## NbTa2Hf2C5 in I4/mmm
PBEsol results
bulk modulus B: 301 GPa

## Al6N5As in R3, Al-site Er (ErAl) (site 2 of 4), site fraction 1/12
PBEsol results
net spin magnetisation per cell: 3 μ_B
highest spin moment of any atom: 2.743 μ_B